Simulation summary

Within r2SCAN+rVV10, the band of the bend of CH bonded to two C (the 3rd highest in wavenumber of 6 such; 2 modes per cell) at the reacting site after the step O-H* + SiPh(OMe)3 → O-SiPh(OMe)2* + MeOH on amorphous SiO2 with a surface OH density of 4.1 nm⁻² (1.5 nm² supercell) (remark: one small patch, and a learned potential made the glass; the product may have lower forms) is found to have a relative contribution of the named vibration to the band of 79 %.